{"compound": "In2O3", "space_group": "C2/m", "system": "on the lattice of Sc2O3", "method": "r2SCAN", "mean distance to the nearest neighbour [Å]": 2.077, "mean distance from the In site to its first shell of neighbours [Å]": 2.162}
{"compound": "hexagonal BaAuCu intermetallic", "space_group": "P-6m2, no. 187", "method": "r2SCAN", "resistivity from phonons at 300 K (in the basal plane) [μΩ cm]": 12.70, "resistivity from phonons at 300 K (along c) [μΩ cm]": 24.64, "electron-phonon coupling constant λ": 0.209, "electrons' mean free path at 300 K [nm]": 15.55}